Task: estimate the r2SCAN on HSE06 geometries result for a sodium-for-magnesium substitution ($\mathrm{Na_{Mg}}$) in MgO (charge 0, spin 1/2, about Cs symmetry, nucleus: O with 5 Mg at 2.02 to 2.12 Å and 1 Na at 2.21 Å, 3.09 Å from the atom with the most spin, mean of 2 alike) (remark: HSE06, which gave the structure, may spread the hole too far; its structure isn't quite that of the measured centre; in a test radical the isotropic part was over 25% off the all-electron value).
Answer: isotropic ¹⁷O hyperfine coupling a -4.10 MHz and axial ¹⁷O hyperfine coupling b (A∥ = a + 2b) -6.56 MHz